Computed values

Compound, Symmetry, System, Theory, Remark, Result, experimental value
tetragonal In2AuBaSi, I4mm, -, mBEEF, -, average DOS within approximately ±0.2 eV of the Fermi level 0.315 states/eV per atom, -
cubic IrVNbTi, F-43m, "(110) surface, film 6.5 angstroms in thickness", DFT (LDA), -, average DOS within approximately ±0.2 eV of the Fermi level 1.151 states/eV per atom, -
AgBaSb, -, "(100)-oriented slab, ~7 Å thick, indexed on the ordered crystal's axes, outermost Ag replaced by Li", DFT-PBEsol, -, average DOS within approximately ±0.2 eV of the Fermi level 0.503 states/eV per atom, -
orthorhombic CoNbTa, Fmmm, -, hybrid DFT (HSE06), -, average DOS within approximately ±0.2 eV of the Fermi level 0.612 states/eV per atom, -
tetragonal Ir2LaGeP, P4/nmm, "(100) surface, film 4.1 angstroms in thickness", DFT (r2SCAN), doubtful, average DOS within approximately ±0.2 eV of the Fermi level 0.623 states/eV per atom, -
hexagonal InNb4C2P, P-6m2, "(11-20) surface, film 6.4 angstroms in thickness", r2SCAN+SOC, -, average DOS within approximately ±0.2 eV of the Fermi level 0.588 states/eV per atom, -
RuPt, R-3m, "(11-20) surface, 8.1 Å film", DFT (r2SCAN), -, average DOS within approximately ±0.2 eV of the Fermi level 1.530 states/eV per atom, -
rhombohedral NiRu5, R32, -, DFT (r2SCAN), -, average DOS within approximately ±0.2 eV of the Fermi level 0.945 states/eV per atom, -
pyrite lithium superoxide, -, "(001) surface, film 4.8 angstroms in thickness", HISS, -, average DOS within approximately ±0.2 eV of the Fermi level 0.266 states/eV per atom, -
tetragonal PdPt8, I4/mmm, "(110) surface, film 11.7 angstroms in thickness", BEEF-vdW, -, average DOS within approximately ±0.2 eV of the Fermi level 1.898 states/eV per atom, -
Ni5As2, Ibam, "(010) surface, 11.2 Å film", DFT-PBEsol, -, average DOS within approximately ±0.2 eV of the Fermi level 0.680 states/eV per atom, -
CuAuYMg, -, "(110)-oriented slab, around 7 Å in thickness", HISS+SOC, doubtful, average DOS within approximately ±0.2 eV of the Fermi level 0.403 states/eV per atom, -
tetragonal Ag8Au, I4/mmm, "(110) surface, film 12.2 angstroms in thickness", hybrid DFT (HSE06), -, average DOS within approximately ±0.2 eV of the Fermi level 0.259 states/eV per atom, -
monoclinic Ni3Pt4Ta2, C2/m, -, DFT (r2SCAN), -, average DOS within approximately ±0.2 eV of the Fermi level 0.714 states/eV per atom, -
WMoPt4, -, "(110) film, about 8 Å thick", hybrid DFT (HSE06), -, average DOS within approximately ±0.2 eV of the Fermi level 0.601 states/eV per atom, -
rhombohedral GaY2Te, R-3m, "(10-10) surface, film 9.3 angstroms in thickness", DFT-PBEsol, -, average DOS within approximately ±0.2 eV of the Fermi level 0.813 states/eV per atom, -
Cu2SrAs2, -, "(100)-oriented slab, ~11 Å thick, indexed on the ordered crystal's axes, outermost Cu replaced by Ag", HISS, -, average DOS within approximately ±0.2 eV of the Fermi level 0.247 states/eV per atom, -
orthorhombic AuCaSr2, Pnma, "(010) surface, film 20.6 angstroms in thickness", optB86b-vdW, -, average DOS within approximately ±0.2 eV of the Fermi level 0.917 states/eV per atom, -
heazlewoodite-type trinickel diselenide, -, "(0001) surface, film 19.0 angstroms in thickness", rVV10, -, average DOS within approximately ±0.2 eV of the Fermi level 0.647 states/eV per atom, -
tetragonal AlZr4, I4/m, -, DFT (LDA), -, average DOS within approximately ±0.2 eV of the Fermi level 1.266 states/eV per atom, -
B2 neptunium arsenide, -, -, MS-PBEl, -, average DOS within approximately ±0.2 eV of the Fermi level 2.198 states/eV per atom; mean Fermi speed 1.217 10⁵ m/s; spin polarization around the Fermi energy 95.79 %; maximum spin magnetic moment on a single atom 3.833 Bohr magnetons, "NpAs (Fm-3m): ordered moment = 2.5 μB (for Np, 4.2 K)"
Hf2Rh2In, P4/mbm, "(100) surface, 7.5 Å film", N12, doubtful, average DOS within approximately ±0.2 eV of the Fermi level 0.785 states/eV per atom, -
tetragonal FeLaSi3, I4mm, "(100) surface, film 6.2 angstroms in thickness", HISS, -, average DOS within approximately ±0.2 eV of the Fermi level 0.406 states/eV per atom, -
tetragonal Cu4Ag, I4/mmm, "(110) surface, film 7.5 angstroms in thickness", hybrid DFT (HSE06), doubtful, average DOS within approximately ±0.2 eV of the Fermi level 0.281 states/eV per atom, -
CuAg3, -, "(110)-oriented slab, approximately 8 Å thick, {100} in cubic notation, with zinc replacing the outermost silver", hybrid DFT (HSE06), doubtful, average DOS within approximately ±0.2 eV of the Fermi level 0.221 states/eV per atom, -
IrRh, Pmmn, "(001) surface, 10.8 Å film", r2SCAN+SOC, -, average DOS within approximately ±0.2 eV of the Fermi level 1.254 states/eV per atom, -
Zr4FeCu3, P4/mmm, "(110) surface, 11.3 Å film", HSE03, -, average DOS within approximately ±0.2 eV of the Fermi level 0.642 states/eV per atom; spin polarization around the Fermi energy -7.52 %; maximum spin magnetic moment on a single atom 2.424 Bohr magnetons, -
orthorhombic Ag2Te3, Immm, "(010) surface, film 4.3 angstroms in thickness", DFT-PBEsol, -, average DOS within approximately ±0.2 eV of the Fermi level 0.494 states/eV per atom, -
rhombohedral VWZr2C4, R3m, "(11-20) surface, film 4.7 angstroms in thickness", r2SCAN+SOC, -, average DOS within approximately ±0.2 eV of the Fermi level 0.408 states/eV per atom, -
Sn4CuAuPd2, -, "(10-10)-oriented slab, around 11 Å in thickness", HISS+SOC, -, average DOS within approximately ±0.2 eV of the Fermi level 0.403 states/eV per atom, -
monoclinic Ag2Ba4N, P2_1/m, "(010) surface, film 11.5 angstroms in thickness", MS-PBEl, "doubtful: the cells may differ in a second way, such as a distortion that only some of them made, so their differences needn't come from the stated change", average DOS within approximately ±0.2 eV of the Fermi level 0.854 states/eV per atom, -
tetragonal Ga4ZnMn5, P4/mmm, -, HSE03, doubtful, average DOS within approximately ±0.2 eV of the Fermi level 0.379 states/eV per atom, -